Simulation summary

| Crystal | Symmetry | Case | Method | Electron work function [eV] |
|---|---|---|---|---|
| EuC6 | P63/mmc | (0001) surface, ending in 6 C over Eu | r²SCAN | 3.61 |
| La4Co2Sn5 | C2/m | (20-1) surface, ending in La over CoSn | r²SCAN | 1.96 |
| Mg3Rh4Sb | R-3m | (11-20) surface, ending in Mg3Rh4Sb over Mg3Rh4Sb | r²SCAN | 4.33 |
| Ti₂InN MAX phase | - | (101̄0) slab, terminated by a half layer of N, with Ti₂In beneath | r²SCAN | 4.22 |